When the etch step Cl2(g) → Cl (on a further Ge) + Cl (on a further Ge), with the surface's Ge-Ge and Ge-Ge parted, and Ge-H formed (the first reaction of Cl2 near the Ge-Ge back bond of (*Ge)2GeCl2; once the site has reacted with 1 HCl) on slab of Ge(111) whose top-layer atoms are each capped with one H (periodic slab with a lateral area of 1.25 nm²) is calculated with r2SCAN+rVV10, the TS bond distance of the Cl–Cl bond cleaved in the reaction is 2.55 Å.